With HSE06 hybrid DFT, we obtain for a (010) film of SiS2 (roughly 12 Å in thickness, outermost S sites occupied by O) a calculated Eg (direct) of 4.279 eV.

With DFT (PBEsol), we obtain for the (100) surface plane of RhCo2 (space group P4/nmm, tetragonal) (5.2 Å thick film) an E_surf of 2.74 J m-2.

With HISS, we obtain for Rb2AgBiCl6 (space group I4/m, tetragonal) a calculated VBM–CBM gap of 3.75 eV.

With MGGAC, we obtain for the (11-20) surface plane of CdZn3S2Te2 (space group P3m1, trigonal) (10.3 Å thick film) a calculated VBM–CBM gap of 2.43 eV.

Calculations on the (11-20) surface plane of Ba2PtPdGa6 (space group R-3m, rhombohedral) (13.1 Å thick film) with DFT (PBEsol) yield a calculated VBM–CBM gap of 0.00 eV.

With r2SCAN meta-GGA, we obtain for In8P5As3 (space group P3m1, trigonal) a lattice parameter a of 4.221 Å and a unit-cell edge length c of 27.74 Å.

With DFT-LDA, we obtain for Ba_Ir^0 in BaIr2Ga9 (space group P6/mmm, hexagonal) (relative to the pure elements, supercell of 24 atoms) (remark: doubtful: it includes the strain energy of another functional's geometry) a formation energy of 8.19 eV.

Calculations on the (11-20) surface plane of FeCo7 (space group P-6m2, hexagonal) (6.1 Å thick film) with HSE06 hybrid DFT yield a spin polarisation in the vicinity of the Fermi level of 11.64 % and a highest spin moment of any atom of 3.315 Bohr magnetons.

With DFT (PBEsol), we obtain for the (110) surface plane of IrCoGa2 (space group P4/mmm, tetragonal) (8.3 Å thick film) a net spin moment of 0.03 μB/atom.

Calculations on the (11-20) surface plane of SrNi2F6 (space group P-31m, trigonal) (10.4 Å thick film) with optPBE-vdW (remark: doubtful: it includes the strain energy of another functional's geometry) yield an E_surf of 0.75 J m-2.

With r²SCAN+SOC, we obtain for the (100) surface plane of Mg8Bi (space group I4/mmm, tetragonal) (19.4 Å thick film) an electron work function of 3.51 eV.

With r2SCAN meta-GGA, we obtain for the (10-10) surface of ScAgSe2 (space group P-3m1) (16.7 Å film) an IP of 5.62 eV.

Calculations on Co2ZrSi2 (space group I4/mmm, tetragonal) with SCAN yield an average DOS within approximately ±0.4 eV of the Fermi level of 0.469 states/eV per atom.

With r²SCAN+D4, we obtain for the (100) surface plane of CaAl2Te4 (space group P4/nbm, tetragonal) (12.0 Å thick film) an IP of 5.88 eV.

Calculations on the (100) surface plane of Ru3CoAl4 (space group I4/mmm, tetragonal) (8.3 Å thick film) with r2SCAN meta-GGA yield an E_surf of 2.47 J m-2.

With PET-OMAD-S (machine-learned potential), we obtain for Ge substituting for Sn in Nb6FeSn2 (space group P31m) (1 in 6) a substitutional energy of -0.91 eV.

Calculations on MgTaRh2 (space group I4/mmm, tetragonal) with HISS yield an average DOS within approximately ±0.2 eV of the Fermi level of 0.232 states/eV per atom and an avg. Fermi velocity vF of 7.805 10⁵ m/s.

With DFT (PBEsol), we obtain for WV2O5N (space group Cmm2) (close pair) an average DOS within approximately ±0.4 eV of the Fermi level of 0.523 states/eV per atom, a spin polarisation in the vicinity of the Fermi level of 58.62 %, a total spin moment per cell of 5.873 Bohr magnetons, a highest spin moment of any atom of 1.223 Bohr magnetons and a binding energy Eb of the defect pair (negative for attraction) of 0.103 eV.

Calculations on Cl_O in Sr3CaIrO6 (space group R-3c, rhombohedral) (on 1 of 24 sublattice sites) with r²SCAN+D3(BJ) (remark: doubtful: it includes the strain energy of another functional's geometry) yield a substitutional energy of 1.49 eV.

Calculations on the (100) surface of Li2ZrO3 (space group Cmmm) (10.5 Å film) with DFT (PBEsol) yield an electron affinity (EA) of 2.46 eV.

Calculations on Ga4AlN2As3 (space group R3m, rhombohedral) with PET-OMAD-S (machine-learned potential) yield a lowest optical phonon frequency at Γ (imaginary shown as negative) of 43.27 cm-1.

Calculations on AlSiO3 (space group P-31m) with BEEF-vdW yield a volume of 11.0 Å³/atom.

Calculations on the (100) surface of Cs2VCl4Br2 (space group I4/mmm) (11.0 Å film) with r2SCAN meta-GGA yield an IP of 6.31 eV.

With PET-MAD-S 1.6 (machine-learned potential), we obtain for V7Ge (space group I4/mmm) a VRH shear modulus G of 48.83 GPa, an isotropic Young's modulus in the Voigt–Reuss–Hill (VRH) scheme of 133.7 GPa, an elastic stiffness c11 of 236.1 GPa, an elastic stiffness c12 of 126.1 GPa, an elastic stiffness c13 of 143.2 GPa and an elastic stiffness c33 of 233.0 GPa.

Calculations on the (110) surface plane of Fe3Ni7 (space group C2/m, monoclinic) (13.4 Å thick film) with r2SCAN meta-GGA yield an E_surf of 2.63 J m-2.

With r2SCAN meta-GGA, we obtain for a neutral Sn vacancy (4-fold site) in Ca2Rh4Sn3Sb (space group P-4m2) (30-atom cell, from the pure elements) a formation energy of 1.57 eV.

Calculations on the (10-10) surface plane of MgScGa (space group P63/mmc, hexagonal) (4.1 Å thick film) with r²SCAN+SOC yield an average DOS within approximately ±0.2 eV of the Fermi level of 1.131 states/eV per atom.

Calculations on AgBiSTe (space group P4/nmm, tetragonal) with PET-MAD-S 1.6 (machine-learned potential) (remark: without LO-TO splitting) yield an ω_max(Γ) of 292 cm-1.

With r2SCAN meta-GGA, we obtain for a neutral Y vacancy in LaYRu2Zn (space group Imm2) (30-atom cell) an average outward displacement of the defect's nearest neighbors of -0.056 Å and a largest displacement of a host atom of 1.336 Å.

With r2SCAN meta-GGA, we obtain for AgInS2 (space group Pna21, orthorhombic) an E_f of -0.59 eV per atom.

With r²SCAN+SOC, we obtain for the (110) surface of Po (space group Pm-3m) (11.7 Å film) (remark: doubtful) an average DOS within approximately ±0.2 eV of the Fermi level of 0.603 states/eV per atom.

With r2SCAN meta-GGA, we obtain for a neutral K vacancy in Rb2KNbO4 (space group I-42m) (40-atom cell) an average outward displacement of the defect's nearest neighbors of 0.920 Å and a largest displacement of a host atom of 0.927 Å.